r²SCAN+rVV10 run on wurtzite GaN with Lu on 33.3% of the cation sites, (0001) film at +2% biaxial strain, one quasi-random Ga32Lu16N48 cell (remark: this method missed its lab check) finished: optical permittivity perpendicular to c = 5.91, optical permittivity along c = 6.02
HSE06-D3(BJ)//r²SCAN+rVV10 run on α-AlF3(01-12) at the pentacoordinated surface site, ligand transfer F* + BCl3 → Cl* + BFCl2, which hands Cl to a top Al atom (originally bonded to 5 F; already with 1 Cl in place of as many F), periodic surface cell, 1.92 nm² in area (remark: r2SCAN+rVV10 missed its lab check on barriers; no saddle was found; other bonds change too; the ligand ends on another atom) finished: activation barrier (from the adsorbed state) = 0.41 eV
r²SCAN ΔSCF run on a-GaZnO (Ga:Zn = 1:1), Ga atom (with a share of the trapped electrons; neighbours O at 1.87, 1.90 and 1.92 Å; nearest metal Zn at 2.32 Å; 4.51 Å from the defect) at interstitial H (charge -1; as a hydroxyl; nearest metals Zn at 2.3 Å, Zn at 2.4 Å, Ga at 2.6 Å, Zn at 2.9 Å and Ga at 2.9 Å) (remark: not checked against measurements; a learned potential made the glass; metals trap two of the electrons; includes a lasting rearrangement of the glass; without the cell's charged background, about 0.2 eV higher per unit of positive charge) finished: core-level Ga 2p binding-energy shift (relative to its element's mean in the defect-free film) = -0.45 eV
r²SCAN ΔSCF on r²SCAN+rVV10 geometries run on clean bixbyite In2O3(111) surface, surface In atom (bonded to 5 O, and to N of the adsorbate; 1.0 Å below the adsorbate-free surface's top heavy atom; one of 2 alike) beside intact adsorbed Hf(NMe2)4, coverage = 0.56/nm2 (remark: its lab check passed, but had no case like this) finished: core-level In 3d5/2 binding-energy shift (relative to the substrate's own line) = 0.07 eV, initial-state part of the In 3d5/2 shift (relative to the substrate's own line) = 0.07 eV, final-state (screening) part of the In 3d5/2 shift (relative to the substrate's own line) = 0.00 eV